formula  case  theory  remark  result
adsorbed Al(CH3)BrCl on Al-terminated Al3Ti(110)  -  RPBE//rev-vdW-DF2  the same calculation in rev-vdW-DF2 missed its lab check  adsorption energy E_ads (negative = bound) -0.96 eV; formation energy referenced to solid Al and gas-phase HBr, CH4, HCl and H2 -2.39 eV
PO(OMe)3 adsorbed on α-cristobalite SiO2(101) with 4.9 single silanols per nm²  coverage 0.61 per nm², intact  r2SCAN+rVV10  this method missed its lab check  adsorption energy (negative if bound) -1.06 eV